Q: What does PBEsol give for TiPd (space group P4/nmm, #129)?
A: The density is 8.375 g/cm³, the mean distance to the nearest neighbour is 2.595 Å, the lattice constant a is 3.206 Å, the lattice constant c is 5.953 Å and the mean distance from the Pd site to its 12 nearest neighbours is 2.838 Å.

Task: estimate the PBEsol result for fcc neptunium dihydride ((001) biaxial strain, ε = +0.8%) (remark: not the ground state).
Answer: density 11.65 g/cm³, mean distance to the nearest neighbour 2.229 Å, shortest distance from Np to its first shell of neighbours 2.229 Å, longest distance from Np to its first shell of neighbours 2.229 Å and strain normal to the (001) plane -1.321 %
When unstrained NpH2 (fluorite, Fm-3m) is measured, the density is 10.41 g/cm³.

Q: What does r²SCAN give for ordered Hf0.5Zr1.5SnAs (space group P3m1, #156)?
A: The density is 7.828 g/cm³, the mean distance to the nearest neighbour is 2.749 Å, the lattice constant a is 3.838 Å, the lattice constant c is 13.96 Å and the mean distance from the Sn site to its 6 nearest neighbours is 2.977 Å.

Q: What does HSE06 give for ordered AuAl0.5Ga0.5O2 (space group R-3m, #166)?
A: The density is 9.945 g/cm³, the mean distance to the nearest neighbour is 1.993 Å, the lattice constant a is 2.960 Å, the lattice constant c is 36.61 Å and the mean distance from the Au site to its 2 nearest neighbours is 2.086 Å.

Task: estimate the r²SCAN result for ordered Ta0.5Nb0.5Co2 (space group F-43m, #216).
Answer: density 11.41 g/cm³, mean distance to the nearest neighbour 2.490 Å, lattice constant a 6.669 Å and mean distance from the Ta site to its 16 nearest neighbours 2.795 Å

Task: estimate the HSE06 result for Cs2AuAs (space group Cmcm, #63).
Answer: density 5.887 g/cm³, mean distance to the nearest neighbour 3.118 Å, lattice constant a 11.19 Å, lattice constant b 7.878 Å, lattice constant c 6.881 Å and mean distance from the As site to its 2 nearest neighbours 2.502 Å

Q: What does r²SCAN give for ordered BaZn0.5Mg0.5 (space group Imm2, #44)?
A: The density is 4.164 g/cm³, the mean distance to the nearest neighbour is 3.177 Å, the lattice constant a is 4.014 Å, the lattice constant b is 6.013 Å, the lattice constant c is 12.04 Å and the mean distance from the Mg site to its 2 nearest neighbours is 2.783 Å.

Q: What does r²SCAN give for SrCo2B2 (space group Fddd)?
A: The density is 5.887 g/cm³, the mean distance to the nearest neighbour is 2.168 Å, the lattice constant a is 5.727 Å, the lattice constant b is 8.872 Å, the lattice constant c is 10.09 Å and the mean distance from the Co site to its 4 nearest neighbours is 2.000 Å.

Q: What does PBEsol give for La3Sc3P2As3Sb (space group Cm, #8)?
A: The density is 5.412 g/cm³, the mean distance to the nearest neighbour is 2.777 Å, the lattice constant a is 17.76 Å, the lattice constant b is 4.118 Å, the lattice constant c is 8.270 Å and the β of the conventional cell is 103.1 °.

Task: estimate the r²SCAN result for TiP (titanium(III) phosphide) (space group Fm-3m, #225).
Answer: density 4.229 g/cm³, mean distance to the nearest neighbour 2.492 Å, lattice constant a 4.985 Å and mean distance from the Ti site to its 6 nearest neighbours 2.492 Å
Experimentally, TiP (phase not stated) has a density of 4.08 g/cm³ (hexagonal).

Q: What does r²SCAN give for ordered Ta0.75Nb0.25Al3 (space group Im-3m, #229)?
A: The density is 6.367 g/cm³, the mean distance to the nearest neighbour is 2.804 Å, the lattice constant a is 7.940 Å and the mean distance from the Ta site to its 12 nearest neighbours is 2.806 Å.

Q: What does r2SCAN+D3(BJ) give for TiW2S8 (space group P-3m1, #164)?
A: The density is 4.233 g/cm³, the mean distance to the nearest neighbour is 2.194 Å, the lattice constant a is 7.062 Å, the lattice constant c is 6.104 Å and the mean distance from the Ti site to its 6 nearest neighbours is 2.403 Å.